Computed values

Ga4NP2As (space group Pmm2) by HSE06 => calculated maximum bandgap in the neighbourhood of the Fermi energy 0.995 eV, calculated ε(lowest unoccupied) − ε(highest occupied) 0.995 eV
clausthalite (PbSe), substitutional vanadium impurity at the Pb site, site fraction 1/16 by PBE0-1/3 => calculated maximum bandgap in the neighbourhood of the Fermi energy 1.552 eV, calculated ε(lowest unoccupied) − ε(highest occupied) 1.552 eV, net spin magnetic moment per cell 3 μ_B, maximum local spin moment 2.801 μ_B [experimental value: undoped PbSe (rocksalt, Fm-3m): band gap 0.26 eV (direct)]
Cd6HgS3Te4 (space group R3m) by HSE06 => calculated maximum bandgap in the neighbourhood of the Fermi energy 0.447 eV, calculated ε(lowest unoccupied) − ε(highest occupied) 0.447 eV
Cd4Zn3Se2Te5 (space group R3m) by HSE06 => calculated maximum bandgap in the neighbourhood of the Fermi energy 1.181 eV, calculated ε(lowest unoccupied) − ε(highest occupied) 1.181 eV
wurtzite InN (space group P6_3mc) by r²SCAN0 => calculated maximum bandgap in the neighbourhood of the Fermi energy 1.558 eV, calculated ε(lowest unoccupied) − ε(highest occupied) 1.558 eV [experimental value: band gap 0.7 eV (300 K, direct)]
cubic ZnS, substitutional Ni impurity at the Zn site (Ni_Zn), site fraction 1/16 by HSE12s (remark: doubtful) => calculated maximum bandgap in the neighbourhood of the Fermi energy 1.617 eV [experimental value: undoped ZnS (β, zincblende, F-43m): band gap 3.84 eV]
Ge3Si5 (space group P-4m2) by HSE06 => calculated maximum bandgap in the neighbourhood of the Fermi energy 1.045 eV, calculated ε(lowest unoccupied) − ε(highest occupied) 1.045 eV
WMoSe2Te2 (space group Pmm2), neutral Se-on-Te antisite defect (Se_Te) (next to 3 W), 24-atom supercell by HSE06 => calculated maximum bandgap in the neighbourhood of the Fermi energy 1.218 eV, calculated ε(lowest unoccupied) − ε(highest occupied) 1.218 eV
CdSnPSb (space group P1), Ga substituting for Sn, 1 in 10 by HSE06 (remark: doubtful: the k-mesh, or the interpolation on it, may be too coarse) => calculated maximum bandgap in the neighbourhood of the Fermi energy 0.616 eV
NaMnGe2O6 (space group C2/c), substitutional N impurity at the O site (N_O) (4-fold site), N doping level: 8.33% by HISS => calculated maximum bandgap in the neighbourhood of the Fermi energy 2.924 eV, calculated ε(lowest unoccupied) − ε(highest occupied) 2.924 eV, net spin magnetic moment per cell 7 μ_B, maximum local spin moment 3.556 μ_B
K2CdAsH (space group P2_1/m), neutral O interstitial (O_i), 30-atom supercell by DD-RSH-CAM => calculated maximum bandgap in the neighbourhood of the Fermi energy 2.100 eV, calculated ε(lowest unoccupied) − ε(highest occupied) 2.100 eV
Zn4P6N12Se (space group I-43m), neutral Se-on-P antisite, 46-atom cell by HSE06 => calculated maximum bandgap in the neighbourhood of the Fermi energy 2.999 eV, calculated ε(lowest unoccupied) − ε(highest occupied) 1.479 eV, net spin magnetic moment per cell 1 μ_B, maximum local spin moment 0.144 μ_B